Simulation summary

Within PBE+D3(BJ), delta-GaSe (P63mc) (-2.4% biaxial strain in the (0001) plane) is found to have an E(ε) − E(0) of 10.40 meV/atom and a half-trace of the in-plane stress tensor (compression negative) of -2.954 GPa.
Within PET-OMAD-S (machine-learned potential), PbBe2Ge2 (P4/nmm) (uniaxially strained by +3% along [100]) is found to have an E(ε) − E(0) of 2.691 meV/atom and a uniaxial stress (tension positive) of 1.655 GPa.
Within GFN1-xTB (tight binding), ZrSe2 (zirconium(IV) selenide) (P-3m1) (uniaxially strained by -1% along [1-100]) (remark: doubtful: it relaxed to a cell whose proportions differ from the given one's by over 8%) is found to have an E(ε) − E(0) of 0.548 meV/atom and a uniaxial stress (tension positive) of -0.729 GPa.
SnGe2Se3 (Cm) (-1.6% (001) biaxial strain) was studied in SevenNet-0 (machine-learned potential), where its E(ε) − E(0) equals 1.555 meV/atom and its half-trace of the in-plane stress tensor (compression negative) equals -0.595 GPa.
BiS2 (bismuth disulfide) (C2/m) ((001) biaxial strain, ε∥ = +2%, ε⊥ = 0) was studied in PBE+D3(BJ), where its E(ε) − E(0) equals 7.210 meV/atom and its half-trace of the in-plane stress tensor (compression negative) equals 2.456 GPa.
Within PET-OMat-S (machine-learned potential), ZrTiO4 (zirconium titanate) (I-4m2) (+4.5% (001) biaxial strain) is found to have an E(ε) − E(0) of 41.45 meV/atom and a half-trace of the in-plane stress tensor (compression negative) of 10.94 GPa.
WO3 (tungstic oxide) (Cmcm) (uniaxially strained by +2.4% along [001]) was studied in MACE-MPA-0 (machine-learned potential), where its E(ε) − E(0) equals 11.22 meV/atom and its uniaxial stress (tension positive) equals 10.39 GPa.
CuInSn2P4 (I-4) (uniaxially strained by -1.2% along [001]) was studied in PBEsol, where its E(ε) − E(0) equals 0.706 meV/atom and its uniaxial stress (tension positive) equals -0.774 GPa.
Ge3SiO8 (P2/m) (uniaxially strained by +1.6% along [001]) was studied in rigid-ion Morse (force field), where its E(ε) − E(0) equals 2.523 meV/atom and its uniaxial stress (tension positive) equals 5.491 GPa.
Within PBE, TaNbN2 (Pmm2) (+2% biaxial strain in the (010) plane) is found to have an E(ε) − E(0) of 18.91 meV/atom and a half-trace of the in-plane stress tensor (compression negative) of 13.80 GPa.
Within LDA, GeSi11 (Pmm2) (+3% uniaxial strain along [010]) is found to have an E(ε) − E(0) of 8.510 meV/atom and a uniaxial stress (tension positive) of 4.487 GPa.
YIn4N5 (I4/m) ((001) biaxial strain, ε∥ = +1.5%, ε⊥ = 0) was studied in GFN1-xTB (tight binding), where its E(ε) − E(0) equals 19.93 meV/atom and its half-trace of the in-plane stress tensor (compression negative) equals 26.40 GPa.
An ultrathin sheet of InGaSe2 (uniaxial strain of +1.6% parallel to the shortest primitive vector) was studied in PET-OMAD-S (machine-learned potential), where its E(ε) − E(0) equals 1.226 meV/atom and its in-plane uniaxial stress (+ tensile, − compressive) equals 0.771 N/m.
Within rigid-ion Morse (force field), CaSrTi2O6 (P4mm) ((001) biaxial strain, ε∥ = +3%, ε⊥ = 0) (remark: doubtful) is found to have an E(ε) − E(0) of 23.49 meV/atom and a half-trace of the in-plane stress tensor (compression negative) of 9.842 GPa.
PbCd4Se5 (Imm2) (+1.5% biaxial strain in the (010) plane, other dimensions held) was studied in PET-OMAD-S (machine-learned potential), where its E(ε) − E(0) equals 3.882 meV/atom and its half-trace of the in-plane stress tensor (compression negative) equals 1.347 GPa.
Within PET-MAD-S 1.6 (machine-learned potential), 8H-carborundum ((0001) biaxial strain, ε∥ = +3%, ε⊥ = 0) is found to have an E(ε) − E(0) of 30.74 meV/atom and a half-trace of the in-plane stress tensor (compression negative) of 14.99 GPa.
Sr2MnS4 (I4/mmm) (+3.6% (001) biaxial strain) was studied in PBEsol (remark: doubtful), where its E(ε) − E(0) equals 16.43 meV/atom.
HgMgSeTe (R3m) ([11-20]–[0001] shear strain: +6.75%) was studied in CHGNet 0.3.0+D3(BJ) (machine-learned potential) (remark: doubtful: it relaxed to a cell whose proportions differ from the given one's by over 8%), where its E(ε) − E(0) equals -2.483 meV/atom and its shear component of the stress tensor equals -0.094 GPa.
Within PBEsol, InGaAl2N4 (P-42m) (under uniaxial strain of +1.6% in the [001] direction, other dimensions fixed) is found to have an E(ε) − E(0) of 2.170 meV/atom and a uniaxial stress (tension positive) of 3.865 GPa.
LuOs2Si2 (I4/mmm) (-1.5% (100) biaxial strain) was studied in PET-OMat-S (machine-learned potential), where its E(ε) − E(0) equals 8.106 meV/atom and its half-trace of the in-plane stress tensor (compression negative) equals -5.237 GPa.
Within r2SCAN, In3GaTe4 (I422) (+2% (001) biaxial strain) is found to have an E(ε) − E(0) of 3.230 meV/atom and a half-trace of the in-plane stress tensor (compression negative) of 0.794 GPa.
Hf3Mo3Sn2 (R32) (-2.4% (11-20) biaxial strain) was studied in SevenNet-l3i5 (machine-learned potential), where its E(ε) − E(0) equals 14.28 meV/atom and its half-trace of the in-plane stress tensor (compression negative) equals -5.256 GPa.
CaTl2Si2 (P4mm) (+1% (110) biaxial strain) was studied in PBE, where its E(ε) − E(0) equals 1.088 meV/atom and its half-trace of the in-plane stress tensor (compression negative) equals 0.576 GPa.
zinc-blende mercuric telluride (uniaxially strained by +2.4% along [001]) was studied in revPBE+D3(BJ), where its E(ε) − E(0) equals 0.990 meV/atom and its uniaxial stress (tension positive) equals 0.403 GPa.
Within LDA, CdHgSeTe (Pmm2) ([001]–[010] shear strain: +1.8%) is found to have an E(ε) − E(0) of 0.621 meV/atom and a shear component of the stress tensor of 0.364 GPa.
Within CHGNet 0.3.0 (machine-learned potential), Ag (elemental silver) (C2/m) (-2.4% (001) biaxial strain) is found to have an E(ε) − E(0) of 3.418 meV/atom and a half-trace of the in-plane stress tensor (compression negative) of -1.466 GPa.
Within rev-vdW-DF2, hexagonal boron nitride ([11-20]–[1-100] shear strain: +2.25%) is found to have an E(ε) − E(0) of 4.827 meV/atom and a shear component of the stress tensor of 7.695 GPa.
A15 V3Pt (Pm-3n) (+3% (110) biaxial strain) was studied in PBE (remark: doubtful), where its E(ε) − E(0) equals 26.30 meV/atom.
Ge3Si3N8 (Imm2) ((001) biaxial strain, ε∥ = +3%, ε⊥ = 0) was studied in r2SCAN (remark: doubtful), where its E(ε) − E(0) equals 31.08 meV/atom.
Within LDA, antifluorite Li2S (Fm-3m) (+3.6% biaxial strain in the (110) plane) is found to have an E(ε) − E(0) of 11.41 meV/atom and a half-trace of the in-plane stress tensor (compression negative) of 3.350 GPa.
Within PBE, Al2GaP2As (P3m1) (uniaxially strained by +2% along [11-20]) is found to have an E(ε) − E(0) of 3.090 meV/atom and a uniaxial stress (tension positive) of 2.299 GPa.
Within LDA, GaP (gallium(III) phosphide) (R-3m) ((0001) biaxial strain, ε∥ = +1.5%, ε⊥ = 0) is found to have an E(ε) − E(0) of 5.638 meV/atom and a half-trace of the in-plane stress tensor (compression negative) of 2.928 GPa.